{"compound": "Ga2SrSi2", "space_group": "P-3m1, No. 164", "system": "(11-20) facet, film thickness 6.3 Å", "method": "r²SCAN", "E_surf [J m-2]": 0.7}
{"compound": "InZr2", "space_group": "P63/mmc, No. 194", "system": "(11-20) facet, film thickness 10.0 Å", "method": "r2SCAN+rVV10+SOC", "E_surf [J m-2]": 1.8}
{"compound": "Pd3HfSc2Ge3", "space_group": "Amm2, No. 38", "system": "(010) facet, film thickness 17.4 Å", "method": "vdW-DF3-opt2", "remark": "doubtful: it includes the strain energy of another functional's geometry", "E_surf [J m-2]": 1.9}
{"compound": "Ag8LaTe6", "space_group": "R-3, No. 148", "system": "(10-11) facet, film thickness 12.6 Å", "method": "r²SCAN", "E_surf [J m-2]": 0.3}
{"compound": "AgAs2", "space_group": "P21/c, No. 14", "system": "(001) facet, film thickness 7.7 Å", "method": "rev-vdW-DF2", "remark": "doubtful: it includes the strain energy of another functional's geometry", "E_surf [J m-2]": 0.9}
{"compound": "YbCuAs2", "space_group": "P4/nmm", "system": "(100) surface, 3.9 Å film", "method": "r²SCAN", "remark": "doubtful", "E_surf [J m-2]": 0.8}
{"compound": "MnCo4Ni4", "space_group": "I4/mmm", "system": "(100) surface, 7.4 Å film", "method": "r²SCAN", "E_surf [J m-2]": 2.5}
{"compound": "ordered In0.2Al0.8Sb", "space_group": "I-4, No. 82", "system": "(100) facet, film thickness 14.8 Å", "method": "HISS+SOC", "remark": "doubtful: it includes the strain energy of another functional's geometry", "E_surf [J m-2]": 1.1}
{"compound": "TiSc4O4Se4", "space_group": "C2/m, No. 12", "system": "(110) facet, film thickness 10.1 Å", "method": "AM05", "remark": "doubtful: it includes the strain energy of another functional's geometry", "E_surf [J m-2]": 0.7}
{"compound": "MnK2GeF6", "space_group": "R-3, No. 148", "system": "(10-10) facet, film thickness 5.2 Å", "method": "MACE-MPA-0 (machine-learned potential)", "E_surf [J m-2]": 0.3}
{"compound": "CuAu", "space_group": "Pm-3m, No. 221", "system": "(110) facet, film thickness 4.3 Å", "method": "HSE", "remark": "doubtful: it includes the strain energy of another functional's geometry", "E_surf [J m-2]": 1.0}
{"compound": "α-HgNa", "system": "(001) facet, film thickness 5.1 Å", "method": "LDA", "remark": "doubtful: it includes the strain energy of another functional's geometry", "E_surf [J m-2]": 0.4}